Simulation summary

When Ge (Fd-3m) substitutionally doped with 1.4×10²¹ cm⁻³ Mg (3.12 at.%) (neutral dopants in a periodic supercell, lattice constants fixed at the undoped r2SCAN values, -43m site symmetry) is calculated with r²SCAN (remark: not checked against measurements), the mean NN distance d$_{NN}$ of Mg is 2.554 Å, the magnitude of the Mg off-centring from the lattice site is 0.00 Å and the mean bond distance between the atom to be replaced and its first neighbours in the perfect host crystal is 2.458 Å.